| Crystal | Symmetry | Case | Method | Remark | Result |
|---|---|---|---|---|---|
| TaCr3S8 | R-3m | - | HSE06 hybrid DFT | - | largest spin moment on one atom 2.884 μB |
| ordered Mg0.5Zn0.5SnO2 | Pm, #6 | neutral Zn-site vacancy (V_Zn), 32-atom cell, from the pure elements | PBEsol+D3 | doubtful: it includes the strain energy of another functional's geometry | formation energy 2.81 eV |
| PdAu | Pmma, #51 | (1 0 0) surface plane, 7.0 Å film | MACE-MPA-0 (machine-learned potential) | - | surface energy 1.03 J/m2 |
| WMoCrC3 | P3m1, #156 | neutral Cr-site vacancy (V_Cr), 24-atom cell | BEEF-vdW | doubtful: the average over energy may be far from the value at the Fermi level itself, and can even change the other way | density of states within about 0.4 eV of the Fermi level 0.382 states/eV per atom |
| LaNiRuGe2 | I-4m2, #119 | (1 0 0) surface plane, 12.2 Å film | HSE06 hybrid DFT | - | calculated band gap 0.00 eV |
| Co2Al2Si | P-3m1, #164 | Pb replacing Al (Pb_Al), 1 in 12 | DFT-LDA | doubtful: it includes the strain energy of another functional's geometry | substitution energy 2.17 eV |
| La4MnOS6 | P63mc, #186 | F replacing O (F_O), 1 in 4 | HSE06 hybrid DFT | not the ground state | substitution energy 1.14 eV |
| ordered Hf0.5Zr0.5S0.75Se1.25 | P1, #1 | neutral S-site vacancy (V_S) (site 3 of 3), 24-atom cell | HSE06+D3(BJ) | doubtful: the moment doesn't fit the electron count, so bands are partly filled on this k-mesh | calculated widest gap near the Fermi level 0.211 eV; calculated gap between filled and empty levels 0.000 eV; net spin moment of the cell 1.5 μB; largest spin moment on one atom 0.323 μB |
| RbNiBr3 | P63/mmc, #194 | (10-10) surface plane, 12.5 Å film | r²SCAN+rVV10 | not the ground state | surface energy 0.20 J/m2 |
| Ge2Bi2STe4 | R3m, #160 | neutral Ge-site vacancy (V_Ge) (next to 3 Te), 36-atom cell | r²SCAN+rVV10 | doubtful | net spin moment of the cell 0.222 μB; largest spin moment on one atom 0.066 μB |
| PdAuIn2 | P-3m1, #164 | (10-10) surface plane, 3.6 Å film | BEEF-vdW | doubtful: it includes the strain energy of another functional's geometry | surface energy 0.72 J/m2 |
| CsMgH3 | R-3m, #166 | Na replacing Mg (Na_Mg) (site 1 of 2), 8.33% Na | r2SCAN meta-GGA | doubtful | net spin moment of the cell 0.478 μB; largest spin moment on one atom 0.024 μB |
| CoNi3Al3 | Imm2, #44 | (1 0 0) surface plane, 5.3 Å film | HSE06 hybrid DFT | doubtful: it includes the strain energy of another functional's geometry | surface energy 1.83 J/m2 |
| Au4Cu2Zn3 | C2/m | - | r2SCAN meta-GGA | - | lattice constant a 11.97 Å; lattice constant b 3.773 Å; lattice constant c 6.295 Å; density 13.66 g/cm³; mean distance to the nearest neighbour 2.653 Å; β of the conventional cell 108.2 ° |
| SrCu | R-3m, #166 | (11-20) surface plane, 4.3 Å film | HSE06 hybrid DFT | doubtful: it includes the strain energy of another functional's geometry | surface energy 0.59 J/m2 |
| 4H-SiC | - | Se replacing Si (Se_Si) (site 2 of 2), 1 in 16 | DFT (PBEsol) | - | substitution energy 5.95 eV |